First-principles data

[r²SCAN] Cd2BeO3 (space group Pca21): density ρ = 7.03 g/cm³, energy relative to the most stable decomposition products = 33 meV atom⁻¹, atomisation energy per atom = 4.21 eV/atom
[the learned potential PET-MAD, at its own relaxed structure and not DFT's] InB (space group C2/m, monoclinic): V0 (MLIP-relaxed structure) = 18.13 Å^3/atom, ML-potential energy of formation for structures optimised with the same potential = 0.221 eV/atom, MLIP energy above competing phases (MLIP-relaxed structures) = 221 meV atom⁻¹